| compound | space group | system | functional | remark | E_rel (q = -1, from the q = -2 geometry) [eV] | Huang–Rhys factor in charge state -1, starting from the geometry of charge state -2 | effective phonon energy ħΩ in charge state -1, along the -1/-2 configuration coordinate [meV] | effective phonon energy ħΩ in charge state -2, along the -1/-2 configuration coordinate [meV] | emission bandwidth at 0 K for hole capture by a center of charge -2 [eV] |
|---|---|---|---|---|---|---|---|---|---|
| HfO2 | Pca21 | Ta_Hf defect, overall spin moment 2 μB when the defect charge is -1, 1 μB when it is -2 | HISS | one charge is never the lowest (negative U); such values missed their lab check | 1.97 | 78 | 23 | 23 | 0.48 |